absorbed moisture (a single H2O, molecular or as two -OH groups) in low-density amorphous InGaZnO4 at 4.75 g/cc, at a site beside a void where it rests at charge 0 as two hydroxyls, with O bonded to Zn at 2.00 Å, In at 2.30 Å, In at 2.51 Å, and O bonded to Zn at 2.01 Å, In at 2.19 Å by DD-PBE0 (remark: a learned potential made the glass; not checked against measurements, and a related check on crystals missed; one site in one model) -> energy as two hydroxyls less that as the whole molecule -0.14 eV